{"compound": "Rb3MnO4", "space_group": "I-42m", "method": "PBEsol+U", "magnetic moment [μB per atom]": 0.25}
{"compound": "Ti6NiAl", "space_group": "Pm-3", "method": "PET-OMat-S (machine-learned potential)", "min. optical phonon freq. at Γ (imag. as negative) [cm^-1]": 122.7}